First-principles data

| Formula | Case | Theory | Remark | Result |
|---|---|---|---|---|
| gaseous BiI | name: bismuth monoiodide | r2SCAN-D4//ωB97X-D3(BJ) | not checked against measurements; a ground state's spin is unsure; probably a little low, as the bonds to iodine come out too short | VDE (anion) 1.64 eV |
| gaseous HfMe2 | name: dimethylhafnium | r2SCAN-D4//ωB97X-D3(BJ) | not checked against measurements | VDE (anion) 0.50 eV |
| gaseous SnH3I | name: trihydridoiodotin | PBE0-D3(BJ)//ωB97X-D3(BJ) | not checked against measurements; probably a little low, as the bonds to iodine come out too short | VDE (anion) 2.13 eV |
| gaseous FeCl(CO)2 | name: dicarbonylchloroiron | PBE0-D3(BJ)//ωB97X-D3(BJ) | not checked against measurements | VDE (anion) 2.53 eV |
| gaseous Nb(SH)3 | name: tris(sulfanyl)niobium | PBE0-D3(BJ)//ωB97X-D3(BJ) | not checked against measurements | vertical detachment energy of the rearranged anion 2.50 eV |
| gaseous OsCl4 | name: osmium tetrachloride | r2SCAN-D4//ωB97X-D3(BJ) | not checked against measurements | VDE (anion) 4.06 eV |
| gaseous NCl3 | name: nitrogen trichloride | ωB97M-V//ωB97X-D3(BJ) | not checked against measurements; spin-contaminated | VDE (anion optimizes to a highly stretched structure) 3.62 eV |
| gaseous PtI3 | name: platinum triiodide | PBE0-D3(BJ)//ωB97X-D3(BJ) | not checked against measurements; includes a large, rough spin-orbit shift; probably a little low, as the bonds to iodine come out too short | VDE (anion) 3.72 eV |
| gaseous C2F4 | name: tetrafluoroethylene | r2SCAN-D4//ωB97X-D3(BJ) | not checked against measurements; the ion is at best metastable | VDE (anion) 1.69 eV |
| gaseous MnI(CO)5 | name: pentacarbonyliodomanganese | PBE0-D3(BJ)//ωB97X-D3(BJ) | not checked against measurements; probably a little low, as the bonds to iodine come out too short | VDE (anion) 2.31 eV |
| gaseous BMe2(NH3) | name: amminedimethylboron | B2GP-PLYP-D3(BJ)//ωB97X-D3(BJ) | not checked against measurements; the ion is at best metastable | anion VDE (anion is a weakly bound complex of fragments) 0.51 eV |
| gaseous GeEt3Cl | name: chlorotriethylgermane | PBE0-D3(BJ)//ωB97X-D3(BJ) | not checked against measurements; the ion is at best metastable | VDE (anion) 1.91 eV |
| gaseous Rh(hfac) | name: (hexafluoroacetylacetonato)rhodium | ωB97M-V//ωB97X-D3(BJ) | not checked against measurements; spin-contaminated | VDE (anion) 1.84 eV |
| gaseous OsOF2 | name: difluorooxoosmium | ωB97M-V//ωB97X-D3(BJ) | not checked against measurements; spin-contaminated | VDE (anion) 3.02 eV |
| gaseous TaS | name: tantalum monosulfide | r2SCAN-D4//ωB97X-D3(BJ) | not checked against measurements; includes a large, rough spin-orbit shift | VDE (anion) 1.24 eV |
| gaseous Co(CO)(NO)(SMe2) | name: carbonyl(dimethyl sulfide)(nitrosyl)cobalt | ωB97M-V//ωB97X-D3(BJ) | not checked against measurements; spin-contaminated; not a one-electron transition, so may not be a spectrum's first strong band | VDE (anion) 0.82 eV |
| gaseous CF3OCHF2 | name: difluoromethyl trifluoromethyl ether | ωB97M-V//ωB97X-D3(BJ) | not checked against measurements; unsure, as CCSD(T) disagrees; spin-contaminated | anion VDE (anion is a weakly bound complex of fragments) 5.29 eV |
| gaseous SiF3(NH2) | name: aminotrifluorosilane | PBE0-D3(BJ)//ωB97X-D3(BJ) | not checked against measurements; the ion is at best metastable | VDE (anion) 1.78 eV |
| gaseous CuO2 | name: copper dioxide | r2SCAN-D4//ωB97X-D3(BJ) | not checked against measurements; the double hybrid and the other functionals disagree | VDE (anion) 3.49 eV |
| gaseous TaFCl2 | name: dichlorofluorotantalum | r2SCAN-D4//ωB97X-D3(BJ) | not checked against measurements | VDE (anion) 1.31 eV |
| gaseous SiH2(PMe3) | name: dihydrido(trimethylphosphine)silicon | r2SCAN-D4//ωB97X-D3(BJ) | not checked against measurements; the ion is at best metastable | anion VDE (anion is a weakly bound complex of fragments) 1.61 eV |
| gaseous tBuSH | name: tert-butanethiol | ωB97M-V//ωB97X-D3(BJ) | not checked against measurements; spin-contaminated; the ion is at best metastable | anion VDE (anion is a weakly bound complex of fragments) 2.55 eV |
| gaseous ZrH2Cl | name: chlorodihydridozirconium | r2SCAN-D4//ωB97X-D3(BJ) | not checked against measurements; a ground state's spin is unsure | VDE (anion) 1.32 eV |
| gaseous AlCl(NH3) | name: amminechloroaluminium | ωB97M-V//ωB97X-D3(BJ) | not checked against measurements; the ion is at best metastable | anion VDE (anion is a weakly bound complex of fragments) 0.26 eV |
| gaseous BCl2(OtBu) | name: (tert-butoxy)dichloroborane | B2GP-PLYP-D3(BJ)//ωB97X-D3(BJ) | not checked against measurements; the ion is at best metastable | VDE (anion) 1.29 eV |
| gaseous (CF3)2C=CH2 | name: hexafluoroisobutene | ωB97M-V//ωB97X-D3(BJ) | not checked against measurements | VDE (anion) 0.96 eV |
| gaseous GeF(dmamp) | name: (1-dimethylamino-2-methyl-2-propoxo)fluorogermanium | r2SCAN-D4//ωB97X-D3(BJ) | not checked against measurements; the ion is at best metastable | vertical detachment energy of the rearranged anion 0.96 eV |
| gaseous MoCl2(CO) | name: carbonyldichloromolybdenum | CCSD(T)//ωB97X-D3(BJ) | not checked against measurements | VDE (anion) 2.86 eV |
| gaseous PbOF2 | name: difluorooxolead | ωB97M-V//ωB97X-D3(BJ) | not checked against measurements; not a one-electron transition, so may not be a spectrum's first strong band | VDE (anion) 4.67 eV |
| gaseous TaCl2I | name: dichloroiodotantalum | CCSD(T)//ωB97X-D3(BJ) | not checked against measurements; probably a little low, as the bonds to iodine come out too short | VDE (anion) 1.83 eV |
| gaseous GeMe2F2 | name: difluorodimethylgermane | CCSD(T)//ωB97X-D3(BJ) | not checked against measurements; the ion is at best metastable | VDE (anion) 2.11 eV |
| gaseous RhH2Cl | name: chlorodihydridorhodium | PBE0-D3(BJ)//ωB97X-D3(BJ) | not checked against measurements | VDE (anion) 3.11 eV |